- orthorhombic KBiHf2O6 in Amm2: HSE06@PBE calculated smallest valence-to-conduction band gap at the same k-point 5.393 eV
- CsRb2ReO4 in I-4: GW (G0W0@r2SCAN) calculated smallest valence-to-conduction band gap at the same k-point 4.537 eV
- TiO2 in P63/mmc: DFT-HSE06 calculated smallest valence-to-conduction band gap at the same k-point 4.998 eV; vs experimental value: TiO2 (anatase, I41/amd): smallest direct gap 3.5 eV
- cubic Ag3TlHfS4 in P-43m: BLYP calculated smallest valence-to-conduction band gap at the same k-point 2.508 eV
- rhombohedral LiIrGe2O6 in R3: DFT-PBEsol (remark: doubtful: the gap is so narrow that the bands may be crossed or inverted) calculated smallest valence-to-conduction band gap at the same k-point 0.254 eV
- Be3Zn2CdSe3Te3 in Cm: DFT-HSE06 calculated smallest valence-to-conduction band gap at the same k-point 1.839 eV
- triclinic CF5NS2 in P-1, at a pressure of 3 GPa: HSE06+D3 calculated smallest valence-to-conduction band gap at the same k-point 4.634 eV
- C10H2F4O2Te in P-1: r2SCANh calculated smallest valence-to-conduction band gap at the same k-point 3.568 eV
- trigonal Li3YAs2 in P-3m1: HSE12 calculated smallest valence-to-conduction band gap at the same k-point 2.016 eV, directionally averaged hole effective mass (harmonic mean) 0.270 m0
- Pb5SSe4 in C2/m, +2% biaxial strain in the (001) plane, other dimensions held: DFT-HSE06 calculated smallest valence-to-conduction band gap at the same k-point 0.944 eV, strain-induced change in total energy 8.726 meV/atom, average in-plane stress (tensile positive) 2.318 GPa
- LuHfNO2 in Imma: B1WC calculated smallest valence-to-conduction band gap at the same k-point 1.752 eV, median optical transition energy E_med 7.939 eV
- monoclinic Zn2Al2N2SO in Pm, in the Zn2Ga2N2SO lattice: DFT-r2SCAN calculated smallest valence-to-conduction band gap at the same k-point 1.325 eV
- monoclinic C6HBr2N3O6 in C2, at a pressure of 1.5 GPa: DD-RSH-CAM calculated smallest valence-to-conduction band gap at the same k-point 4.742 eV
- tetragonal Sn5SSe3Te in I4mm, at a pressure of 1 GPa: DFT-HSE06 (remark: doubtful: the gap is so narrow that the bands may be crossed or inverted) calculated smallest valence-to-conduction band gap at the same k-point 0.194 eV
- monoclinic NaInCr2O8 in C2/m, in the NaGaCr2O8 lattice: DFT-HSE06 calculated smallest valence-to-conduction band gap at the same k-point 3.954 eV
- cubic YCoZn4 in F-43m, at a pressure of 10 GPa: PBE0 calculated smallest valence-to-conduction band gap at the same k-point 1.351 eV